Computed values

CH2C(C)CH2 adsorbed on Al-terminated NiAl(100) / rev-vdW-DF2 / d_min(C–Al), adsorbate C to surface Al 1.96 Å / longest intra-adsorbate C-C bond length 1.46 Å / length of the C–H bond in the adsorbed state 1.10 Å